DFT results

compound & system & theory & remark & result \\
\hline
amorphous Si3N4 with 4.3 F and 4.3 NH per nm² & inhibitor layer of (dimethylamino)trimethylsilane (bound by SiMe3(NMe2) → SiC3H9* + C2H6N*, opening a bond of the surface), 1.16 nm² cell & r2SCAN+rVV10 & this method missed its lab check on layers' densities and losses; another form might fill its gaps; one patch of a glass that a learned potential made; the slab has a lower form; this layer may not form & number of molecules per unit area at saturation (until sites run out or further molecules gain over 0.6 eV less than the first) 0.9 molecules per nm² \\
bare cobalt(0001) & inhibitor layer of acetic acid (bound by AcOH → C2H3O2* + ½ H2), 1.47 nm² cell & optB88-vdW//r2SCAN+rVV10 & r2SCAN+rVV10 missed its lab check on layers' densities and losses & number of molecules per unit area at saturation (until sites run out or further molecules gain over 0.9 eV less than the first) 7.5 molecules per nm² \\